We ran rev-vdW-DF2 on AlCp adsorbed on Al-terminated D023-ZrAl3(110) (remark: this method missed its lab check on binding energies) and found that its Gibbs free energy change on adsorption (harmonic) at 200 °C and 10 Pa is -0.57 eV, its Gibbs free energy change on adsorption (harmonic) at 300 °C and 10 Pa is -0.33 eV and its Gibbs free energy change on adsorption (harmonic) at 400 °C and 10 Pa is -0.09 eV.
We ran r²SCAN+rVV10//rev-vdW-DF2 on CH3NHCH2CH2N(CH3)CH3 adsorbed on Al-terminated NiAl(100) (remark: the same calculation in rev-vdW-DF2 missed its lab check on binding energies) and found that its Gibbs free energy change on adsorption (harmonic) at 200 °C and 10 Pa is -0.62 eV, its Gibbs free energy change on adsorption (harmonic) at 300 °C and 10 Pa is -0.30 eV and its Gibbs free energy change on adsorption (harmonic) at 400 °C and 10 Pa is 0.01 eV.
We ran optB88-vdW//rev-vdW-DF2 on PH3 adsorbate on Al/Cu-terminated η2-CuAl(001) slab (axes b < c < a) (remark: the same calculation in rev-vdW-DF2 missed its lab check on binding energies) and found that its Gibbs free energy change on adsorption (harmonic) at 200 °C and 10 Pa is 0.40 eV, its Gibbs free energy change on adsorption (harmonic) at 300 °C and 10 Pa is 0.61 eV and its Gibbs free energy change on adsorption (harmonic) at 400 °C and 10 Pa is 0.82 eV.
When adsorbed CH3C(CH2)OH on Al/Ru-terminated RuAl(110) is calculated with r²SCAN+rVV10//rev-vdW-DF2 (remark: the same calculation in rev-vdW-DF2 missed its lab check on binding energies; the slab's lower magnetic state isn't used), the Gibbs free energy change on adsorption (harmonic) at 200 °C and 10 Pa is -0.25 eV, the Gibbs free energy change on adsorption (harmonic) at 300 °C and 10 Pa is 0.04 eV and the Gibbs free energy change on adsorption (harmonic) at 400 °C and 10 Pa is 0.32 eV.
We ran r²SCAN+rVV10//rev-vdW-DF2 on AlH3 adsorbed on the Pt (111) facet (remark: the same calculation in rev-vdW-DF2 missed its lab check on binding energies) and found that its Gibbs free energy change on adsorption (harmonic) at 200 °C and 10 Pa is -2.99 eV, its Gibbs free energy change on adsorption (harmonic) at 300 °C and 10 Pa is -2.75 eV and its Gibbs free energy change on adsorption (harmonic) at 400 °C and 10 Pa is -2.51 eV.
When CH2CHCHCH2 adsorbed on Hf/N-terminated HfN(100) is calculated with optB88-vdW//rev-vdW-DF2 (remark: the same calculation in rev-vdW-DF2 missed its lab check on binding energies), the Gibbs free energy change on adsorption (harmonic) at 200 °C and 10 Pa is -1.25 eV, the Gibbs free energy change on adsorption (harmonic) at 300 °C and 10 Pa is -0.97 eV and the Gibbs free energy change on adsorption (harmonic) at 400 °C and 10 Pa is -0.70 eV.
We ran r²SCAN+rVV10//rev-vdW-DF2 on CH3CHCH2 on the θ-CuAl2(101) surface terminated by Al and Cu (remark: the same calculation in rev-vdW-DF2 missed its lab check on binding energies) and found that its Gibbs free energy change on adsorption (harmonic) at 200 °C and 10 Pa is 0.79 eV, its Gibbs free energy change on adsorption (harmonic) at 300 °C and 10 Pa is 1.05 eV and its Gibbs free energy change on adsorption (harmonic) at 400 °C and 10 Pa is 1.31 eV.
When CHCCHO adsorbed on the Rh (100) facet is calculated with RPBE//rev-vdW-DF2 (remark: the same calculation in rev-vdW-DF2 missed its lab check on binding energies), the Gibbs free energy change on adsorption (harmonic) at 200 °C and 10 Pa is -1.21 eV, the Gibbs free energy change on adsorption (harmonic) at 300 °C and 10 Pa is -0.90 eV and the Gibbs free energy change on adsorption (harmonic) at 400 °C and 10 Pa is -0.59 eV.
We ran optB88-vdW//rev-vdW-DF2 on adsorbed CH3CH2CH2CH3 on Co/Si-terminated CoSi2(110) (remark: the same calculation in rev-vdW-DF2 missed its lab check on binding energies) and found that its Gibbs free energy change on adsorption (harmonic) at 200 °C and 10 Pa is 0.59 eV, its Gibbs free energy change on adsorption (harmonic) at 300 °C and 10 Pa is 0.82 eV and its Gibbs free energy change on adsorption (harmonic) at 400 °C and 10 Pa is 1.04 eV.